DFT results

Q: What does HSE06 give for the NiAs-type cobalt monoantimonide(11-20) surface (5.7-Å-thick slab)?
A: The near-Fermi-level density of states (DOS, window half-width ≈ 0.4 eV) is 0.355 states/eV per atom, the near-E_F spin polarization is 10.90 % and the largest local magnetic moment (spin contribution) is 1.834 μB.

Q: What does r2SCAN+SOC give for CaIrGa4 (Pmma)?
A: The near-Fermi-level density of states (DOS, window half-width ≈ 0.4 eV) is 0.237 states/eV per atom.

Task: estimate the GGA-PBEsol result for Cu3 Mg2 Pd3 (Pmmm, orthorhombic).
Answer: near-Fermi-level density of states (DOS, window half-width ≈ 0.4 eV) 0.256 states/eV per atom

Task: estimate the r²SCAN result for Mo1 Nb3 Ru2 (P4/mmm, tetragonal).
Answer: near-Fermi-level density of states (DOS, window half-width ≈ 0.4 eV) 0.821 states/eV per atom

Task: estimate the GGA-PBEsol result for neutral In on the Sc site in In3 Pd2 Sc3 (P-62m, hexagonal) (supercell size: 24 atoms).
Answer: near-Fermi-level density of states (DOS, window half-width ≈ 0.4 eV) 0.563 states/eV per atom

Q: What does GGA-PBEsol give for Ca2 Pt1 Sr1 Y1 (P4/mmm, tetragonal) (remark: doubtful: it relaxed to a cell whose proportions differ from the given one's by over 8%)?
A: The near-Fermi-level density of states (DOS, window half-width ≈ 0.4 eV) is 0.797 states/eV per atom.

Task: estimate the r²SCAN result for Hf1 Ni1 Ti1 (Pnma, orthorhombic).
Answer: near-Fermi-level density of states (DOS, window half-width ≈ 0.4 eV) 0.822 states/eV per atom

Q: What does r2SCAN+rVV10 give for a Sn dopant on a Mg site (site 1 of 2) in Mg3 Pt12 W1 (P4/mmm, tetragonal) (sublattice concentration 1/6)?
A: The near-Fermi-level density of states (DOS, window half-width ≈ 0.4 eV) is 0.592 states/eV per atom.

Task: estimate the HSE06 result for a neutral vacant Zr site (17-fold site) in N1 Si3 Zr5 (P-31m, trigonal) (supercell size: 54 atoms).
Answer: near-Fermi-level density of states (DOS, window half-width ≈ 0.4 eV) 0.337 states/eV per atom

Q: What does r²SCAN give for Co2 Ir1 Ni3 Si6 (Pmm2, orthorhombic)?
A: The near-Fermi-level density of states (DOS, window half-width ≈ 0.4 eV) is 0.266 states/eV per atom, the near-E_F spin polarization is -21.76 % and the largest local magnetic moment (spin contribution) is 0.629 μB.

Q: What does LDA give for As3 Fe2 Ti4 (Amm2, orthorhombic)?
A: The near-Fermi-level density of states (DOS, window half-width ≈ 0.4 eV) is 0.885 states/eV per atom, the near-E_F spin polarization is -15.03 % and the largest local magnetic moment (spin contribution) is 1.249 μB.

Task: estimate the GGA-PBEsol result for an Au dopant on an Ir site in CsCl-type IrAl (sublattice concentration 1/16).
Answer: near-Fermi-level density of states (DOS, window half-width ≈ 0.4 eV) 0.374 states/eV per atom

Task: estimate the r²SCAN result for Pd4 V3 (Cmmm, orthorhombic).
Answer: near-Fermi-level density of states (DOS, window half-width ≈ 0.4 eV) 0.871 states/eV per atom

Q: What does r²SCAN give for a neutral vacant Zr site (site 1 of 4) in B1 Zr2 (R3m, rhombohedral) (supercell size: 24 atoms)?
A: The near-Fermi-level density of states (DOS, window half-width ≈ 0.4 eV) is 0.743 states/eV per atom.

Task: estimate the HSE06 result for neutral Cu on the S site in Cu4 Fe1 S4 (I-42m, tetragonal) (supercell size: 36 atoms).
Answer: near-Fermi-level density of states (DOS, window half-width ≈ 0.4 eV) 0.192 states/eV per atom, near-E_F spin polarization 78.94 %, total magnetization of the cell 17 μB and largest local magnetic moment (spin contribution) 3.542 μB

Task: estimate the r²SCAN result for La2InGe2 (P4/mbm).
Answer: near-Fermi-level density of states (DOS, window half-width ≈ 0.4 eV) 0.449 states/eV per atom, modulus of rigidity (Hill average) 34.05 GPa, E_VRH 86.22 GPa, C11 81.86 GPa, C12 39.88 GPa and C13 52.27 GPa

Q: What does GGA-PBEsol give for a Ti dopant on a Sc site in Co1 Ir1 Sc2 (P4/mmm, tetragonal) (sublattice concentration 1/16)?
A: The near-Fermi-level density of states (DOS, window half-width ≈ 0.4 eV) is 0.423 states/eV per atom, the near-E_F spin polarization is 17.71 %, the total magnetization of the cell is 2.423 μB and the largest local magnetic moment (spin contribution) is 0.530 μB.

Task: estimate the r²SCAN result for a neutral vacant Si site (site 3 of 7) in Ge1 Si7 Ta1 Ti7 (Pm, monoclinic) (supercell size: 32 atoms).
Answer: near-Fermi-level density of states (DOS, window half-width ≈ 0.4 eV) 0.596 states/eV per atom

Task: estimate the GGA-PBEsol result for a neutral vacant Al site (site 2 of 2) in Al3 Sc5 (P4/mmm, tetragonal) (supercell size: 32 atoms).
Answer: near-Fermi-level density of states (DOS, window half-width ≈ 0.4 eV) 0.979 states/eV per atom

Q: What does HSE06 give for a neutral vacant Nb site (next to 1 Cu and 13 Nb) in Cu1 Nb3 (P4/nmm, tetragonal) (supercell size: 32 atoms)?
A: The near-Fermi-level density of states (DOS, window half-width ≈ 0.4 eV) is 0.698 states/eV per atom.

Task: estimate the r²SCAN result for ordered Ba2.75Sr0.25Zn3Ga (P1, triclinic).
Answer: near-Fermi-level density of states (DOS, window half-width ≈ 0.4 eV) 0.779 states/eV per atom

Task: estimate the HSE06 result for Ag2 Al3 Sc1 (P6/mmm, hexagonal).
Answer: near-Fermi-level density of states (DOS, window half-width ≈ 0.4 eV) 0.215 states/eV per atom

Task: estimate the r2SCAN+rVV10 result for Cr substituting for Pt in PtIn2 (Fm-3m) (1 in 8).
Answer: near-Fermi-level density of states (DOS, window half-width ≈ 0.4 eV) 0.400 states/eV per atom, near-E_F spin polarization -3.56 %, total magnetization of the cell 3.964 μB and largest local magnetic moment (spin contribution) 3.824 μB

Task: estimate the r2SCAN+rVV10+SOC result for Pb substituting for Ag (site 1 of 3) in Pd2Ag5 (C2/m) (1 in 20).
Answer: near-Fermi-level density of states (DOS, window half-width ≈ 0.4 eV) 0.291 states/eV per atom

Task: estimate the SG4 result for a Hf dopant on a Zr site in Al1 Sc1 Zr2 (P4/mmm, tetragonal) (sublattice concentration 1/16).
Answer: near-Fermi-level density of states (DOS, window half-width ≈ 0.4 eV) 0.945 states/eV per atom

Task: estimate the optB88-vdW result for Hf1 In7 Pt12 (P-6m2, hexagonal) (dopants close together).
Answer: near-Fermi-level density of states (DOS, window half-width ≈ 0.4 eV) 0.268 states/eV per atom

Q: What does HSE06 give for a neutral vacant Ge site (next to 5 Ge, 2 Nb and 3 Ti) in Ge6 Nb2 Ti1 (C222, orthorhombic) (supercell size: 36 atoms)?
A: The near-Fermi-level density of states (DOS, window half-width ≈ 0.4 eV) is 0.302 states/eV per atom.

Task: estimate the BEEF-vdW result for Fe5 Ga1 Sn2 (Cmmm, orthorhombic).
Answer: near-Fermi-level density of states (DOS, window half-width ≈ 0.4 eV) 0.959 states/eV per atom, near-E_F spin polarization -50.66 % and largest local magnetic moment (spin contribution) 2.491 μB

Q: What does HSE12s give for a Ta dopant on a Nb site in Fe1 Nb3 Zr2 (R-3m, rhombohedral) (sublattice concentration 1/12)?
A: The near-Fermi-level density of states (DOS, window half-width ≈ 0.4 eV) is 0.643 states/eV per atom.

Q: What does GGA-PBEsol give for a neutral vacant Cr site in Cr1 N4 Ti3 (R-3m, rhombohedral) (supercell size: 32 atoms)?
A: The near-Fermi-level density of states (DOS, window half-width ≈ 0.4 eV) is 0.401 states/eV per atom, the near-E_F spin polarization is 2.53 %, the total magnetization of the cell is 5.785 μB and the largest local magnetic moment (spin contribution) is 1.802 μB.

Q: What does GGA-PBEsol give for a W dopant on a Nb site in A15 Nb3In (sublattice concentration 1/24)?
A: The near-Fermi-level density of states (DOS, window half-width ≈ 0.4 eV) is 1.281 states/eV per atom.

Q: What does r²SCAN give for Nb9 Se2 Te16 (Cm, monoclinic) (dopants far apart)?
A: The near-Fermi-level density of states (DOS, window half-width ≈ 0.4 eV) is 0.431 states/eV per atom and the pair interaction energy (negative = attractive) is -0.094 eV.